Calculations on orthorhombic PtPdRb$_{2}$O$_{4}$ [Amm2, no. 38] with PBEsol+DMFT yield a largest local d moment surviving at long times in the paramagnet of 0.073 Bohr magnetons, a max. instantaneous d moment of 0.907 Bohr magnetons and a QP mass enhancement of 1.008.
Calculations on Cd3Be2Te5 [Imm2] with r2SCAN meta-GGA yield a directional harmonic mean hole mass ⟨1/m$_{h}$*⟩⁻¹ of 0.286 m0, a G$_{VRH}$ of 21.09 GPa, an aggregate Young's modulus Y (VRH) of 54.99 GPa, a ν (Hill average) of 0.304 and a polycrystalline P-wave velocity of 3.670 km s⁻¹.
Calculations on monoclinic VNbHf$_{2}$O$_{8}$F$_{2}$ [Cm, no. 8] with DFT (PBEsol) (remark: doubtful) yield a directional harmonic mean hole mass ⟨1/m$_{h}$*⟩⁻¹ of 3.957 m0.
Calculations on monoclinic Sc$_{3}$Y$_{3}$AsTe$_{5}$ [Cm, no. 8] with r2SCAN meta-GGA yield a ρ of 5.731 g/cm3, an average nearest-neighbour interatomic distance of 2.800 Å, a unit cell dimension a of 7.330 Å, a unit-cell edge length b of 12.75 Å, a length of lattice vector c of 7.314 Å and a ∠(a, c) of the conventional cell of 109.2 °.
Experiment gives unstrained LiBGeO4 (I-4) a refractive index of 1.6857 (at 589 nm, middle principal value). With DFT (PBEsol), we obtain for tetragonal LiBGeO$_{4}$ [I$\bar{4}$, no. 82] (+1% biaxial strain in the (110) plane) a minimum optical phonon frequency ω$_{min}$ at the Γ point (imaginary modes negative) of 225.8 cm⁻¹, an average ε$_{∞}$ of 3.043 and a static refractive index n(0) averaged over directions of 1.744.
Calculations on cubic ZnLi$_{2}$Si [F$\bar{4}$3m, no. 216] with r2SCAN meta-GGA yield a heat of formation of -0.31 eV atom⁻¹.
Calculations on Ba3As2O8 [R-3m] (on the lattice of Ba3Nb2O8) with r2SCAN meta-GGA yield a m$_{e}$* of 0.41 m0.
Calculations on monoclinic Ba$_{2}$N$_{6}$IBr [Pm, no. 6] with r2SCAN meta-GGA yield a m$_{e}$* of 0.91 m0.